First-principles data

hexagonal GeS2 (germanium disulphide) (P6_3/mmc) | LDA | DOS near E_F (about ±0.2 eV): 0.470 states/eV per atom
Nb2Zn (I4/mmm) | r2SCAN | DOS near E_F (about ±0.2 eV): 0.808 states/eV per atom | avg. Fermi velocity v_F: 3.014 10⁵ m/s | direction-averaged ω_p: 3.937 eV | intraband plasma energy for polarisation parallel to the c axis: 4.794 eV | orientation-averaged ρλ product: 12.60 10⁻¹⁶ Ω m² | ρλ perpendicular to the c-axis: 17.40 10⁻¹⁶ Ω m²
WNi6Zn (P4/mmm), +2% biaxial strain in the (001) plane, other dimensions held | r2SCAN | DOS near E_F (about ±0.2 eV): 0.280 states/eV per atom | strain-induced change in total energy: 13.45 meV/atom | average in-plane stress (tensile positive): 9.074 GPa
cubic NbCu3 (Pm-3m) | HSE12 | DOS near E_F (about ±0.2 eV): 0.742 states/eV per atom | avg. Fermi velocity v_F: 3.065 10⁵ m/s
VCo3Al2 (P4/mmm) | r2SCAN | DOS near E_F (about ±0.2 eV): 0.574 states/eV per atom | spin polarization P close to the Fermi level: 76.93 % | largest on-site spin moment: 1.024 Bohr magnetons
Ta3NbNi2 (Fmm2) | r2SCAN+rVV10 | DOS near E_F (about ±0.2 eV): 0.920 states/eV per atom
orthorhombic Ba2Cd3AuGe4 (C222) | r2SCAN+SOC | DOS near E_F (about ±0.2 eV): 0.192 states/eV per atom
monoclinic Ir2Rh2Cu (Cm), at 5 GPa | PBEsol | DOS near E_F (about ±0.2 eV): 0.952 states/eV per atom
tetragonal Ta2Pd (I4/mmm) | HSE06 | DOS near E_F (about ±0.2 eV): 0.782 states/eV per atom | avg. Fermi velocity v_F: 4.336 10⁵ m/s
orthorhombic Zr3HfCN3 (Amm2), lattice parameters set to Zr3NbCN3 values | r2SCAN+SOC | DOS near E_F (about ±0.2 eV): 0.263 states/eV per atom
rhombohedral CuSnGe2O6 (R3) | r2SCAN | DOS near E_F (about ±0.2 eV): 0.263 states/eV per atom
monoclinic WHf2S2Se4 (C2) | r2SCAN+rVV10 | DOS near E_F (about ±0.2 eV): 0.611 states/eV per atom
tetragonal CaTlN (P4/nmm) | LDA | DOS near E_F (about ±0.2 eV): 0.137 states/eV per atom
A15 Mo3Sn (Pm-3n), -1% biaxial strain in the (001) plane | HSE06 | DOS near E_F (about ±0.2 eV): 0.468 states/eV per atom | strain-induced change in total energy: 5.249 meV/atom | average in-plane stress (tensile positive): -5.193 GPa
hexagonal Zr3IrRh2Zn3 (P-62m) | r2SCAN | DOS near E_F (about ±0.2 eV): 0.741 states/eV per atom
trigonal HfSnO (P3m1) | LDA | DOS near E_F (about ±0.2 eV): 0.299 states/eV per atom | avg. Fermi velocity v_F: 6.855 10⁵ m/s
B2 VRu (Pm-3m), -1.5% biaxial strain in the (110) plane | rev-vdW-DF2 | DOS near E_F (about ±0.2 eV): 1.630 states/eV per atom | avg. Fermi velocity v_F: 2.990 10⁵ m/s | strain-induced change in total energy: 7.292 meV/atom | average in-plane stress (tensile positive): -5.773 GPa
rhombohedral Y2MoAl3 (R-3m) | PBEsol | DOS near E_F (about ±0.2 eV): 0.772 states/eV per atom | Hill shear modulus: 60.36 GPa | polycrystalline Young's modulus (Hill): 150.5 GPa | second-order elastic constant C11: 167.0 GPa | second-order elastic constant C12: 53.76 GPa | second-order elastic constant C13: 65.46 GPa
tetragonal MgMnCo2 (P4/mmm), -2.25% (001) biaxial strain, out-of-plane dimension fixed | r2SCAN+rVV10 | DOS near E_F (about ±0.2 eV): 0.745 states/eV per atom | avg. Fermi velocity v_F: 2.590 10⁵ m/s | spin polarization P close to the Fermi level: 10.36 % | largest on-site spin moment: 2.438 Bohr magnetons | strain-induced change in total energy: 12.90 meV/atom | average in-plane stress (tensile positive): -7.977 GPa
cubic ZnCuSi (F-43m), lattice parameters set to AuCuSi values | HISS+SOC | DOS near E_F (about ±0.2 eV): 0.262 states/eV per atom | avg. Fermi velocity v_F: 12.31 10⁵ m/s
CGe2Si2 (Imm2) | PBEsol | DOS near E_F (about ±0.2 eV): 0.092 states/eV per atom | Hill shear modulus: 65.36 GPa | polycrystalline Young's modulus (Hill): 163.0 GPa | VRH Poisson's ratio: 0.247 | Vickers hardness (empirical model): 9.869 GPa | polycrystalline P-wave velocity: 6.772 km/s
cubic MgZrPdZn (F-43m) | r2SCAN | DOS near E_F (about ±0.2 eV): 0.474 states/eV per atom | avg. Fermi velocity v_F: 4.233 10⁵ m/s | direction-averaged ω_p: 3.743 eV | orientation-averaged ρλ product: 17.25 10⁻¹⁶ Ω m²
monoclinic VCu (P2_1/m) | vdW-DF | DOS near E_F (about ±0.2 eV): 0.998 states/eV per atom | direction-averaged ω_p: 4.844 eV | orientation-averaged ρλ product: 7.822 10⁻¹⁶ Ω m²
NiAs-type ScTe (P63/mmc), -1.5% uniaxial strain along [11-20] | LDA | DOS near E_F (about ±0.2 eV): 0.781 states/eV per atom | avg. Fermi velocity v_F: 3.228 10⁵ m/s | strain-induced change in total energy: 1.397 meV/atom | uniaxial stress (tension positive): -1.180 GPa
trigonal ZrWSSe3 (P3m1) | SCAN | DOS near E_F (about ±0.2 eV): 0.304 states/eV per atom
cubic SrPdCd4 (F-43m) | LDA | DOS near E_F (about ±0.2 eV): 0.114 states/eV per atom
Sc4As3Se (Cmmm) | PBEsol | DOS near E_F (about ±0.2 eV): 0.241 states/eV per atom
hexagonal YZrAl6 (P-6m2) | r2SCAN+SOC | DOS near E_F (about ±0.2 eV): 0.186 states/eV per atom
tetragonal ZrAuIn2 (P4/mmm) | optB88-vdW | DOS near E_F (about ±0.2 eV): 0.427 states/eV per atom | avg. Fermi velocity v_F: 5.622 10⁵ m/s
cubic YNi4Cu (F-43m) | PBEsol | DOS near E_F (about ±0.2 eV): 1.072 states/eV per atom | Hill shear modulus: 67.14 GPa | polycrystalline Young's modulus (Hill): 176.9 GPa | second-order elastic constant C11: 240.9 GPa | second-order elastic constant C12: 121.2 GPa | second-order elastic constant C44: 72.51 GPa
tetragonal SrPdAl3 (I4mm), under +2.25% shear between [001] and [110] | HISS | DOS near E_F (about ±0.2 eV): 0.332 states/eV per atom | strain-induced change in total energy: 0.932 meV/atom | shearing stress: 0.766 GPa
MgCdTe2 (P4/mmm) | LDA (VWN) | DOS near E_F (about ±0.2 eV): 0.369 states/eV per atom | avg. Fermi velocity v_F: 4.046 10⁵ m/s